Compound & Case & Method & Remark & Internuclear distance of the carbon-hydrogen bond [Å] & Vertical position with respect to the top non-H surface atom prior to adsorption [Å] \\
\hline
Si(100)-(2×1), with one F on each dimer atom & C atom (bonded to 3 H and Al; C-Al 1.95 Å) of intact adsorbed AlMe3, coverage 0.85 per nm² & r2SCAN+rVV10 & at best metastable, as a reacted form is lower & 1.09 & 3.0 \\